Computed values

Formula  Space group  Functional  Volume per atom [Å³ per atom]
BaGe2NbN5  P212121  DFT (r2SCAN)  16.0